DFT results

C on O's site next to F on O's site in HfZrO4 in Pc (polar orthorhombic phase, Hf and Zr in alternate (001) planes, charge 0, spin 1/2, on the O site with 1 Hf and 2 Zr at a mean 2.11 Å and the O site with 2 Hf and 2 Zr at a mean 2.19 Å, about C1 symmetry, nucleus: Zr with 6 O at 2.04 to 2.32 Å and 1 C at 2.22 Å, 2.22 Å from the atom with the most spin) was studied in DFT-HSE06 (remark: this charge is never the stable one; the isotropic part is numerically unsure by about 3 MHz; the isotropic part lacks core polarization), where its a_iso(⁹¹Zr) equals -36.6 MHz.